{"formula": "MgCdInGa3O8", "sg": "R3m", "xc": "MS2", "remark": "doubtful: it includes the strain energy of another functional's geometry", "mixing energy relative to Mg₂InGa₃O₈ and Cd₂InGa₃O₈ in the R-3m structure [meV/atom]": 10.73}